Computed values

r²SCAN with half a core hole predicts that an O atom (of a hydroxyl; neighbours Zn at 2.12 Å (which has 4 O), Zn at 2.13 Å (4 O), In at 2.21 Å (6 O); H at 0.996 Å; 1.0 Å from the defect) at interstitial H (charge +1; as a hydroxyl; nearest metals Zn at 2.5 Å, In at 2.6 Å, Zn at 2.6 Å, In at 2.8 Å and In at 3.0 Å) in amorphous InGaZnO₄ with a low mass density of 4.75 g cm⁻³ (convolved with a 1 eV broadening function, energies calibrated on the observed peak of ZnO) (remark: such values missed their lab check; a learned potential made the glass) has an O K-edge onset energy (σ = 0.25 Mb) of 533.02 eV, a spectral centroid Ec of the oxygen K-edge absorption in the range 528 to 548 eV of 539.81 eV, an energy of the 1st of 3 peaks in the oxygen K-edge X-ray absorption spectrum of 533.8 eV, an O K-edge absorption peak energy (2nd of 3 peaks) of 537.4 eV and an O K-edge XANES peak position (peak 3 of 3) of 541.3 eV.